DFT (LDA) run on As2O3 (space group C2), sheet, 3 layers finished: VBM depth below vacuum = 6.0 eV
HISS+SOC run on silicon monoarsenide, neutral Si vacancy defect (VSi) (site 2 of 3) in a sheet, 36-atom host supercell finished: VBM depth below vacuum = 5.6 eV
DFT-PBEsol run on AlGeO3 (space group P-31m), (10-10) surface, 8.4 Å film finished: VBM depth below vacuum = 6.7 eV
r2SCAN+D3(BJ) run on W2S3Te (space group C2/m), sheet, 1 layer (remark: doubtful) finished: VBM depth below vacuum = 6.0 eV
DFT-PBEsol run on Hg2ZnTe3 (space group Cc), (010) surface, 13.5 Å film finished: VBM depth below vacuum = 4.9 eV
DFT (r2SCAN) run on Zn2WO4 (space group C2/c), (001) surface, 10.8 Å film (remark: doubtful: the cells may differ in a second way, such as a distortion that only some of them made, so their differences needn't come from the stated change) finished: VBM depth below vacuum = 5.2 eV
DFT (r2SCAN) run on RbAgF2(10-10) slab (space group R-3m, rhombohedral), 3.5-Å-thick slab finished: VBM depth below vacuum = 5.0 eV
SCAN+rVV10 run on SrCa2Te3(010) slab (space group Immm, orthorhombic), 12.8-Å-thick slab finished: VBM depth below vacuum = 4.8 eV
HISS run on Ga6Se5S (space group Cm, monoclinic), isolated sheet, 2-layer (remark: doubtful) finished: VBM depth below vacuum = 6.4 eV
DFT (r2SCAN) run on In4GaAs4Sb(100) slab (space group I-4m2, tetragonal), 8.6-Å-thick slab finished: VBM depth below vacuum = 4.9 eV
DFT (r2SCAN) run on AgTl3Te2(010) slab (space group P21/c, monoclinic), 11.1-Å-thick slab finished: VBM depth below vacuum = 4.7 eV
vdW-DF2 run on LaH2Cl, neutral H vacancy defect (VH) (6-fold site) in a sheet, 72-atom host supercell finished: VBM depth below vacuum = 5.0 eV